Calculated properties

formula & symmetry & system & method & result \\
\hline
Mn4RuCo3 & Pmmm & Zn-for-Co substitution (site 1 of 2), on 1 of 12 sublattice sites & r2SCAN+rVV10 & average DOS within approximately ±0.4 eV of the Fermi level 0.744 states/eV per atom; spin polarisation near the Fermi level 53.80 %; net spin magnetic moment per cell 63.75 μB; largest local spin magnetic moment μ_spin 3.308 μB \\
Ti3Mo3Ge2Si & P31m & neutral Ti-on-Ge antisite, 27-atom cell & DFT (LDA) & average DOS within approximately ±0.4 eV of the Fermi level 0.781 states/eV per atom \\
L12 titanium trialuminide & Pm-3m & Mg-for-Al substitution, on 1 of 24 sublattice sites & DFT (LDA) & average DOS within approximately ±0.4 eV of the Fermi level 0.559 states/eV per atom \\
NbVMoAl & Ama2 & - & DFT-PBEsol & average DOS within approximately ±0.4 eV of the Fermi level 1.129 states/eV per atom; enthalpy of mixing ΔH_mix from the Ama2 end members V2MoAl and Nb2MoAl 38.83 meV per atom \\
Hf5Si3 & P63/mcm & - & optPBE-vdW & average DOS within approximately ±0.4 eV of the Fermi level 0.516 states/eV per atom \\
TiV3 & Fm-3m & neutral vanadium antisite on the Ti site, calculated in a cell of 32 atoms & DFT-r2SCAN & average DOS within approximately ±0.4 eV of the Fermi level 1.695 states/eV per atom \\
Hf3Co2Ga4 & P3 & neutral Ga-on-Hf antisite, 27-atom cell & DFT (LDA) & average DOS within approximately ±0.4 eV of the Fermi level 0.531 states/eV per atom \\
Ba2Nb5O9 & P4/mmm & - & HSEsol & average DOS within approximately ±0.4 eV of the Fermi level 0.119 states/eV per atom \\